Calculated properties

SnGe2SSe2(11-20) (P3m1), slab thickness = 4.0 Å by r2SCAN+rVV10 -> conduction band minimum below the vacuum level 3.8 eV
thenardite (Na2SO4), (0 1 0)-oriented surface, slab thickness = 4.8 Å by WC -> conduction band minimum below the vacuum level 1.1 eV
Na3ScCl6 (P21/c), (010) surface, 3.6 Å film by RPBE (remark: doubtful: it includes the strain energy of another functional's geometry) -> surface formation energy 0.3 J m⁻²
W3Mo (Cmmm), (010) surface, 9.0 Å film by EAM (force field) -> surface formation energy 2.5 J m⁻²
Al2W(1 0 0) (Cmmm), slab thickness = 5.5 Å by DFT-LDA -> electronic DOS in a window of about ±0.2 eV centered on the Fermi energy 0.800 states/eV per atom
In4GaSb5 (I-4m2) by MACE-MPA-0 (machine-learned potential) -> elastic modulus C44 26.73 GPa, ν_VRH 0.308, H_V (empirical estimate) 2.807 GPa, longitudinal acoustic velocity (polycrystalline average) 3.513 km/s, isotropic aggregate V_S 1.850 km/s, Θ_D (elastic) 188.7 K
Zr2MgO5(0 0 1) (Cmcm), slab thickness = 15.6 Å by SevenNet-0+D3(BJ) (machine-learned potential) -> surface formation energy 1.7 J m⁻²
AlGa2AsSb2 (P3m1), neutral vacant Al site (Va_Al), relative to the pure elements, supercell of 24 atoms by DFT (PBEsol) (remark: doubtful) -> defect formation energy 2.0 eV
valentinite (Sb2O3), (0 0 1)-oriented surface, slab thickness = 8.1 Å by PBEsol+D3(BJ) -> conduction band minimum below the vacuum level 3.6 eV
PtSTe (P63mc), 2D slab, 5 monolayers by PBE+D3(BJ) -> cleaving energy 1.0 J m⁻²
InGaBP3 (P3m1), (11-20) surface, 3.7 Å film by PET-OMat-S (machine-learned potential) -> surface formation energy 0.3 J m⁻²
c-Si(1 1 0), 5.8-Å-thick slab passivated with hydrogen by rSCAN -> ionisation energy 5.1 eV
CdMgCl4, neutral vacant Mg site (Va_Mg) in a sheet, 24-atom host supercell by vdW-DF2 -> net magnetic moment of the simulation cell (spin only) 2 μB, largest local magnetic moment (spin contribution) 0.268 μB
Rb2Se3(1 1 0) (Cmc21), slab thickness = 18.7 Å by HSE06@PBE -> ionisation energy 4.5 eV
Cu5Ni (C2/m) by DFT (r2SCAN) -> electronic DOS in a window of about ±0.2 eV centered on the Fermi energy 0.396 states/eV per atom
Ga2TeSe (P3m1) by PET-OMat-S+D3(BJ) (machine-learned potential) -> lowest optical phonon frequency at Γ (imaginary shown as negative) 19.74 cm^-1